{"compound": "In-Ga-Zn oxide (amorphous, 1:3:2 metal atomic ratio)", "system": "O atom (bonded to 2 Ga and 1 Zn; 3.66 Å from the defect) at an O vacancy holding two H (charge +2; as one H on metal and a hydroxyl; the missing O was bonded to 2 Ga and 2 Zn; nearest metals Zn at 1.5 Å, Ga at 1.9 Å, Zn at 2.2 Å, Ga at 2.3 Å and Ga at 3.3 Å)", "method": "r²SCAN", "remark": "not checked against measurements; a learned potential made the glass; without the cell's charged background, about 0.2 eV higher per unit of positive charge; with the core hole its sign may differ", "initial-state O 1s binding-energy shift (relative to its element's mean in the defect-free film) [eV]": 0.02, "initial-state O 1s binding-energy shift (relative to the same atom without the defect) [eV]": 0.04}
{"compound": "cubic yttria", "system": "germanium replacing yttrium adjacent to a native oxygen interstitial, charge +2, C1 symmetry", "method": "HSE06 at r2SCAN's lattice", "bond length O-O (at the defect) [Å]": 1.432}
{"compound": "monoclinic hafnia", "system": "fluorine replacing oxygen adjacent to sulfur replacing oxygen, charge 0, spin 1/2, on the O site with 3 Hf at a mean 2.08 Å and the O site with 3 Hf at a mean 2.08 Å, about C1 symmetry, nucleus: Hf with 7 O at 2.04 to 2.27 Å, 5.61 Å from the atom with the most spin", "method": "PBEsol on HSE06 geometries", "remark": "hardly checked against measurements for such a metal; this charge is never the stable one; the orbital term is left out, and may be large; the isotropic part lacks core polarization", "isotropic ¹⁷⁷Hf hyperfine coupling a [MHz]": 12.3, "axial ¹⁷⁷Hf hyperfine coupling b (A∥ = a + 2b) [MHz]": -0.37}
{"compound": "argutite (germania)", "system": "gadolinium replacing germanium, in the growth that favours it most, with chemical potentials relative to the elements of -8.31 eV for Gd and -3.25 eV for Ge", "method": "r2SCAN with HSE06 band edges + a polaron self-interaction correction", "remark": "the guest's 4f shell is frozen; not checked against measurements", "formation energy with Fermi level at valence band top (charge 0) [eV]": 5.13}
{"compound": "In-Ga-Zn oxide (amorphous, 2:3:1 metal atomic ratio)", "system": "O atom (bonded to 2 Ga and 1 Zn; 3.16 Å from the defect) at an O vacancy (charge +2; the missing O was bonded to 1 In, 2 Ga and 1 Zn; nearest metals Zn at 2.2 Å, Ga at 2.3 Å, Ga at 2.3 Å, In at 2.5 Å and Ga at 3.3 Å)", "method": "r²SCAN", "remark": "not checked against measurements; a learned potential made the glass; includes a lasting rearrangement of the glass; without the cell's charged background, about 0.2 eV higher per unit of positive charge; with the core hole its sign may differ", "initial-state O 1s binding-energy shift (relative to its element's mean in the defect-free film) [eV]": 0.03, "initial-state O 1s binding-energy shift (relative to the same atom without the defect) [eV]": 0.11}
{"compound": "sapphire (aluminum oxide)", "system": "lanthanum replacing aluminum adjacent to lanthanum replacing aluminum, charge +1, spin 1/2, about C1 symmetry, nucleus: O with 4 Al at 1.84 to 1.99 Å, 2.57 Å from the atom with the most spin", "method": "HSE06", "isotropic ¹⁷O hyperfine coupling a [MHz]": -3.24, "axial ¹⁷O hyperfine coupling b (A∥ = a + 2b) [MHz]": -4.50, "quadrupole coupling eQVzz/h of ¹⁷O [MHz]": 2.34, "field-gradient asymmetry η": 0.59, "net spin on the atom (in its Voronoi cell) [electrons]": 0.023, "net s spin on the atom (in its PAW sphere) [electrons]": 0.001}
{"compound": "monoclinic (P21/c) Hf0.5Zr0.5O2 with Si on 3.12% of the cation sites and Ce on 3.12% of the cation sites", "system": "stress-free, one quasi-random Hf15Zr15SiCeO64 cell", "method": "HSE06 on r2SCAN+rVV10 geometries", "remark": "not checked against measurements", "calculated band gap (counting any defect levels) [eV]": 4.10}
{"compound": "SiH3N(CH3)2 adsorbed on Si-terminated Mo3Si(110) precovered with 3.0 CO per nm²", "system": "1.35 nm² cell", "method": "RPBE//rev-vdW-DF2", "remark": "the same calculation in rev-vdW-DF2 missed its lab check on clean surfaces", "adsorption energy (negative if bound) [eV]": -1.03, "change in adsorption energy from the clean surface (positive if weaker) [eV]": 0.08}
{"compound": "PH3_ads → PH2_ads + H_ads on aluminum-terminated NiAl(100)", "method": "optB88-vdW//rev-vdW-DF2", "remark": "not checked against measurements", "reaction energy (each species adsorbed separately) [eV]": -1.26}
{"compound": "disilicon dinitride oxide", "space_group": "Cmc21", "system": "fluorine replacing oxygen adjacent to antisite nitrogen on the oxygen sublattice, in its lowest form at each charge", "method": "DD-r2SCAN", "remark": "the supercell may bias an open shell's anisotropy; not checked against measurements", "lowest principal value of the elastic dipole (positive if it expands the crystal) (charge +1, Fermi level at the valence band top) [eV]": -0.9, "middle principal value of the elastic dipole (positive if it expands the crystal) (charge +1, Fermi level at the valence band top) [eV]": 0.8, "highest principal value of the elastic dipole (positive if it expands the crystal) (charge +1, Fermi level at the valence band top) [eV]": 4.2}
{"compound": "reaction Zr(C2H5)CpCl2* → Zr(C2H4)CpCl2* + H* on Al-terminated D023-ZrAl3(110)", "method": "harmonic transition-state theory on rev-vdW-DF2", "remark": "this method missed its lab check on barriers; a bond is so stretched that an adsorbate may be little more than its pieces; the barrier may be too low, as DFT didn't follow the whole path; the barrier may be far too high, as the path may not begin at the reactant's lowest pose", "log10 of the forward rate constant in s⁻¹ (200 °C)": 4.0, "log10 of the forward rate constant in s⁻¹ (300 °C)": 5.6, "log10 of the forward rate constant in s⁻¹ (400 °C)": 6.7}
{"compound": "H-covered Si(001)-2×1, strained by +3.0% in its plane", "system": "neutral N atom on Si's site, 2.51 nm² cell", "method": "r2SCAN+rVV10", "remark": "this method missed its lab check; includes a rearrangement of the surface; the dopant has lost some of that site's bonds", "segregation energy from the ninth atomic layer to the second atomic layer (negative if favourable) [eV]": -1.10, "segregation energy from the ninth atomic layer to the third atomic layer (between the dimer rows) (negative if favourable) [eV]": 0.28, "segregation energy from the ninth atomic layer to the sixth atomic layer (negative if favourable) [eV]": -0.15}
{"compound": "the gas-phase ligand exchange WH2(O)Cl2 + BH3 → WH3(O)Cl + BH2Cl", "method": "ωB97X-D3(BJ)", "W-Cl distance (reacting bond in the first reactant) [Å]": 2.27, "W-Cl Mayer bond order (reacting bond in the first reactant)": 1.09, "Hirshfeld charge on the W in the first reactant [e]": 0.60, "B-H distance (reacting bond in the second reactant) [Å]": 1.20, "B-H Mayer bond order (reacting bond in the second reactant)": 0.98, "Hirshfeld charge on the B in the second reactant [e]": 0.18}
{"compound": "hydroxylated α-cristobalite SiO2(101) (single silanols, 4.9 OH/nm²)", "system": "reaction O-H* + SiMe(OMe)3 + H2O → O-SiMe(OMe)2* + MeOH + H2O (first ligand exchange), 1.63 nm² cell", "method": "rev-vdW-DF2//r2SCAN+rVV10", "remark": "not checked against measurements", "co-adsorption energy of both molecules before reaction (negative if bound) [eV]": -1.72, "reaction energy (from the separated reactants to the separated products) [eV]": -0.49, "reaction energy (from the separated reactants to the separated products, at the best site found) [eV]": -0.78, "reaction energy (from the separated reactants to the adsorbed products, before desorption) [eV]": -1.65, "desorption energy of both gaseous products [eV]": 1.16}
{"compound": "aqueous cleavage of the Si-C bond of SiH-CH2 at a corner of the cage Si4(CH2)6, whose other corners bear H (a cluster model of SiC) by F⁻", "system": "3 further explicit waters, etchant at 1 mol/L, associative path", "method": "ωB97M-V/SMD//B3LYP-D4", "remark": "this method missed its lab check; a lower path may exist", "gas-phase electronic part of the Gibbs energy barrier at 25 °C [kJ/mol]": 25.2, "continuum solvation part of the Gibbs energy barrier at 25 °C [kJ/mol]": 87.7, "zero-point part of the Gibbs energy barrier at 25 °C [kJ/mol]": -0.2, "thermal enthalpy part of the Gibbs energy barrier at 25 °C [kJ/mol]": 0.3, "entropic (-TΔS) part of the Gibbs energy barrier at 25 °C [kJ/mol]": 54.4}
{"compound": "cubic boron arsenide", "space_group": "F-43m", "system": "vanadium replacing boron, in its lowest form at each charge", "method": "HSE06", "remark": "a charge isn't stable at this strain; not checked against measurements", "change in formation energy at +2% biaxial strain in the (001) plane in the most favourable orientation (charge -1, Fermi level at the valence band top) [meV]": -536}
{"compound": "amorphous gallium-zinc oxide (1:1 Ga:Zn)", "system": "hydroxyl's H at interstitial H (charge +1)", "method": "HSE06 on r2SCAN geometries", "remark": "such values missed their lab check, which had only other elements; a learned potential made the glass; some sites include a lasting rearrangement of the glass", "size of the quadrupole coupling C_Q of ²H (mean over the 9 sites where its O is bonded to 1 Ga and 2 Zn) [MHz]": 0.214, "size of the quadrupole coupling C_Q of ²H (mean over the 5 sites where its O is bonded to 3 Zn) [MHz]": 0.271}
{"compound": "clean GaAs(110)", "system": "reaction PH3(g) → PH2* + H* (dissociative adsorption; PH2 goes to the In atom and H to the As atom) at two bonded surface atoms (bare In and bare As), 1.35 nm² cell", "method": "r2SCAN+rVV10", "remark": "not checked against measurements; the adsorbed state is at another site", "adsorption energy before reaction (negative if bound) [eV]": -0.81}
{"compound": "cubic Sc2O3", "space_group": "Ia-3", "system": "Zr on Sc's site, charge +1, on the Sc site with 6 O at 2.08 to 2.16 Å, atom: O with 1 Zr at 2.08 Å and 3 Sc at 2.12 to 2.20 Å, 2.1 Å from the defect", "method": "PBEsol ΔSCF on r2SCAN geometries", "remark": "such values missed their lab check", "core-level O 1s binding-energy shift (relative to the perfect crystal) [eV]": 0.58}
{"compound": "silicon", "system": "substitutional bismuth dopant adjacent to a substitutional zinc dopant, in its lowest form at each charge", "method": "r²SCAN", "lowest principal value of the elastic dipole (positive if it expands the crystal) (charge 0) [eV]": 5.5, "middle principal value of the elastic dipole (positive if it expands the crystal) (charge 0) [eV]": 11.4, "highest principal value of the elastic dipole (positive if it expands the crystal) (charge 0) [eV]": 12.8}
{"compound": "(10-10) face of GaN with all outermost Ga singly NH2-terminated and all outermost N singly H-terminated", "system": "reaction N-H* + Ti(NMe2)4 → N-Ti(NMe2)3* + HNMe2 (first ligand exchange), 0.99 nm² cell", "method": "transition-state theory on rev-vdW-DF2//r2SCAN+rVV10", "remark": "r2SCAN+rVV10 missed its lab check on barriers", "log10 of the rate constant of crossing the barrier in s⁻¹ (from the adsorbed state, 100 °C)": 3.1, "log10 of the rate constant of crossing the barrier in s⁻¹ (from the adsorbed state, 200 °C)": 5.1, "log10 of the rate constant of crossing the barrier in s⁻¹ (from the adsorbed state, 300 °C)": 6.5, "log10 of the rate constant of crossing the barrier in s⁻¹ (from the adsorbed state, 400 °C)": 7.4}
{"compound": "ScAl7N8", "space_group": "Cm", "system": "bismuth replacing scandium, an ordered alloy", "method": "HSE06", "remark": "a charge may not be stable", "lowest stable charge [e]": -2}
{"compound": "uncovered Ir(111) surface", "system": "reaction WF6 → WF5* + F* (dissociative adsorption), 1.02 nm² cell", "method": "rev-vdW-DF2//r2SCAN+rVV10", "remark": "r2SCAN+rVV10 missed its lab check on barriers; the saddle may be that of another motion", "activation barrier (from the adsorbed state) [eV]": 0.82, "transition-state energy (relative to the separated reactants) [eV]": 0.57, "reverse barrier [eV]": 0.09, "overall barrier (largest rise from any state to a later one) [eV]": 0.82}
{"compound": "Ag_3 cluster on monolayer MoSe2", "system": "lowest form found, unreacted with the surface", "method": "rev-vdW-DF2", "remark": "the same calculation in r2SCAN+rVV10 missed its lab check; the program warned about an electronic state", "binding energy per atom against isolated adatoms (positive if bound) [eV]": 0.67, "energy to detach one atom as an isolated adatom [eV]": 0.94, "energy per atom relative to the bulk metal [eV]": 1.40, "binding energy per atom against free atoms (positive if bound) [eV]": 1.36}